DFT results

Q: What does DFT (r2SCAN) give for Cs2MgCrH6 (space group P-3m1, No. 164)?
A: The elastic constant C44 is 6.72 GPa, the largest spin moment on one atom is 1.590 μB, the Poisson's ratio (Hill average) is 0.256, the longitudinal speed of sound in a polycrystal is 3.310 km/s, the transverse speed of sound in a polycrystal is 1.896 km/s and the elastic Debye temperature is 241.2 K.

Q: What does PET-OMAD-S (machine-learned potential) give for Ru4Rh5 (space group I4/mmm, No. 139)?
A: The elastic constant C44 is 217.7 GPa, the Poisson's ratio (Hill average) is 0.230, the longitudinal speed of sound in a polycrystal is 6.582 km/s, the transverse speed of sound in a polycrystal is 3.897 km/s and the elastic Debye temperature is 540.8 K.

Task: estimate the MACE-MPA-0 (machine-learned potential) result for BaMn3As3 (space group P63/m, No. 176).
Answer: elastic constant C44 33.23 GPa, Poisson's ratio (Hill average) 0.273, longitudinal speed of sound in a polycrystal 3.867 km/s, transverse speed of sound in a polycrystal 2.160 km/s and elastic Debye temperature 262.2 K

Q: What does MACE-MPA-0 (machine-learned potential) give for YCoSb2 (space group P4/nmm, No. 129)?
A: The elastic constant C44 is 38.54 GPa, the Poisson's ratio (Hill average) is 0.275, the longitudinal speed of sound in a polycrystal is 4.260 km/s, the transverse speed of sound in a polycrystal is 2.374 km/s and the elastic Debye temperature is 279.6 K.

Q: What does PET-OMat-S (machine-learned potential) give for MgLaRhGe2 (space group I-4m2, No. 119)?
A: The elastic constant C44 is 60.80 GPa, the Poisson's ratio (Hill average) is 0.271, the longitudinal speed of sound in a polycrystal is 4.782 km/s, the transverse speed of sound in a polycrystal is 2.680 km/s and the elastic Debye temperature is 326.8 K.

Q: What does MACE-MPA-0 (machine-learned potential) give for AgBS2 (space group I-42d, No. 122)?
A: The elastic constant C44 is 15.17 GPa, the highest zone-centre vibration of the computed cell is 545.0 cm⁻¹, the Poisson's ratio (Hill average) is 0.386, the longitudinal speed of sound in a polycrystal is 4.891 km/s, the transverse speed of sound in a polycrystal is 2.107 km/s and the elastic Debye temperature is 280.2 K.

Task: estimate the MACE-MPA-0 (machine-learned potential) result for BaCaP2 (space group P-6m2).
Answer: elastic constant C44 28.76 GPa, Poisson's ratio (Hill average) 0.256, longitudinal speed of sound in a polycrystal 4.946 km/s, transverse speed of sound in a polycrystal 2.834 km/s and elastic Debye temperature 305.9 K

Q: What does PET-OMAD-S (machine-learned potential) give for Ti2V2Ir (space group I4/mmm)?
A: The elastic constant C44 is 37.35 GPa, the Poisson's ratio (Hill average) is 0.360, the longitudinal speed of sound in a polycrystal is 5.151 km/s, the transverse speed of sound in a polycrystal is 2.406 km/s and the elastic Debye temperature is 333.8 K.